{"compound": "InAg4Sc", "space_group": "P6/mmm", "method": "r2SCAN", "ωp [eV]": 4.92, "vF,rms [×10⁵ m/s]": 5.84, "ρλ [×10⁻¹⁶ Ω m²]": 12.4, "plasma frequency along the direction where it is lowest [eV]": 3.79, "largest principal plasma frequency [eV]": 5.40, "best-axis ρλ [×10⁻¹⁶ Ω m²]": 10.5}